crystal; symmetry; system; method; remark; result
AlZn2SbO6; R3, rhombohedral; -; DFT (PBEsol); -; "a-axis lattice constant 5.112 Å; unit-cell parameter c 13.43 Å; ρ 6.155 g/cm^3; mean nearest-neighbour distance 1.942 Å; mean Zn–neighbor distance (3 nearest neighbors) 1.980 Å"
AgAl4; I4/mmm, tetragonal; (101) facet, 11.4 Å thin film; r2SCAN meta-GGA; -; γ_surf 1.0 J m-2
Zr3GeO8; I-42m, tetragonal; zirconium-site manganese (8-fold site), on 1 of 6 sublattice sites; HSE06 hybrid DFT; -; "calculated energy gap between occupied and unoccupied states 1.477 eV; total spin magnetic moment of the cell 3 μB; largest on-site spin moment 3.248 μB"
Zr2TiN; Immm, orthorhombic; (100) facet, 8.2 Å thin film; DFT-LDA; -; average DOS within approximately ±0.2 eV of the Fermi level 0.997 states/eV per atom
ZnMoF6; R-3, rhombohedral; (11-20) facet, 7.8 Å thin film; HSE06 hybrid DFT; -; largest on-site spin moment 1.532 μB
Ta2W2Ru; I4/mmm, tetragonal; ruthenium-site iron, on 1 of 5 sublattice sites; PET-OMat-S (machine-learned potential); -; substitution energy 0.6 eV
Al4Nb3C6; R-3m; neutral C vacancy (next to 3 Al and 3 Nb), 52-atom cell, from the pure elements; DFT-LDA; doubtful: it includes the strain energy of another functional's geometry; defect formation enthalpy ΔH_f 0.8 eV
PdTeSe; P2_1/m, monoclinic; -; r2SCAN meta-GGA; -; heat of formation -0.3 eV atom⁻¹
CaAl2O4; P2_1/m, monoclinic; oxygen-site hydrogen (site 3 of 4), on 1 of 16 sublattice sites; OFR2; doubtful: it includes the strain energy of another functional's geometry; substitution energy 7.2 eV
Ba2Au2Al6Si3; I4mm, tetragonal; -; r2SCAN meta-GGA; -; "a-axis lattice constant 4.415 Å; unit-cell parameter c 27.70 Å"
MgNbIrNi; F-43m, cubic; iridium-site silver, on 1 of 8 sublattice sites; HSE06 hybrid DFT; -; substitution energy 2.1 eV
NiCu4; I4/m, tetragonal; -; r2SCAN meta-GGA; -; average DOS within approximately ±0.2 eV of the Fermi level 0.407 states/eV per atom
YMn2B2; I4/mmm, tetragonal; neutral yttrium-on-manganese antisite defect, supercell of 25 atoms; HSEsol; -; "average DOS within approximately ±0.4 eV of the Fermi level 0.327 states/eV per atom; spin polarisation in the vicinity of the Fermi level -4.26 %; total spin magnetic moment of the cell 24.07 μB; largest on-site spin moment 3.128 μB"
RbLiTeCl6; P312, trigonal; (11-20) facet, 6.6 Å thin film; optB88-vdW; -; electron affinity 5.3 eV
SbAsO3; -; nanosheet; HSE06 hybrid DFT; -; electron affinity 1.4 eV
HfNiSi2; P4/nmm, tetragonal; nickel-site zinc, on 1 of 8 sublattice sites; r2SCAN meta-GGA; -; substitution energy 1.0 eV
In6GaAs5Sb2; Cm; neutral As-on-In antisite (site 5 of 6), 42-atom cell; r²SCAN0; -; "calculated largest spacing between adjacent energy levels near the Fermi level 0.306 eV; calculated energy gap between occupied and unoccupied states 0.306 eV"
La3Pd6Zn2Al; -; film, in (10-10) orientation,, roughly 10 angstroms thick, using the ordered phase's crystallographic axes; DFT (PBEsol); -; "a-axis lattice constant 5.657 Å; b-axis lattice constant 8.633 Å; mean nearest-neighbour distance 2.650 Å; vertical distance between the top and bottom atoms 8.249 Å"
Hf2CBi; P6_3/mmc, hexagonal; (11-20) facet, 3.4 Å thin film; HSE06 hybrid DFT; -; calculated band-gap energy 0.0 eV
Hf3Si2; P4/mbm, tetragonal; (100) facet, 14.0 Å thin film; r2SCAN meta-GGA; -; average DOS within approximately ±0.2 eV of the Fermi level 0.714 states/eV per atom
CaMgP2Se6; -; neutral Se vacancy in a sheet, 30-atom cell; DFT (PBEsol); -; "vertical distance between the top and bottom atoms 3.612 Å; maximum change in position of a host atom 0.486 Å"
Ni3Zn4; P63/m; Au substituting for Zn (next to 9 Ni and 3 Zn), 1 in 16; HSE06 hybrid DFT; -; substitution energy 0.7 eV
MoWO6; P4mm; -; PET-OMAD-S (machine-learned potential); -; average volume per atom 14 Å³ per atom
VMnIr2; P4/mmm; neutral Ir vacancy, 32-atom cell; BEEF-vdW; doubtful; "average DOS within approximately ±0.4 eV of the Fermi level 0.918 states/eV per atom; spin polarisation in the vicinity of the Fermi level -27.70 %; total spin magnetic moment of the cell 15.97 μB; largest on-site spin moment 2.679 μB"